compound, space group, theory, density [g/cm³], energy above competing phases [meV/atom], measured
CoO, Pm3̄n, r2SCAN+U, 4.25, 102, "CoO (fcc, Fm-3m): density 6.45 g/cm³"